First-principles data

With PBEsol on r2SCAN geometries, we obtain for Y impurity in TiSi$_2$ (Cmcm, no. 63) (Δμ$_i$ ≤ 0 and vacancy E$_f$ ≥ 0 as the only bounds on the rich limits, no limits from other compounds) (remark: the same calculation in r2SCAN missed its lab check; this route is in doubt) a Ti-rich equilibrium activation enthalpy of diffusion via V_Ti, with its most stable site as the zero of energy of 8.69 eV and an activation energy for Ti-vacancy-mediated diffusion at equilibrium under Si-rich conditions, referenced to the most stable site of 6.67 eV. Calculations on Pd impurity in Ti$_2$N (P4$_2$/mnm, no. 136) (Δμ$_i$ ≤ 0 and vacancy E$_f$ ≥ 0 as the only bounds on the rich limits, no limits from other compounds) with optB86b-vdW on r2SCAN geometries (remark: the same calculation in r2SCAN missed its lab check) yield a Ti-rich equilibrium activation enthalpy of diffusion via V_Ti, with its most stable site as the zero of energy of 5.61 eV and an activation energy for Ti-vacancy-mediated diffusion at equilibrium under N-rich conditions, referenced to the most stable site of 3.43 eV.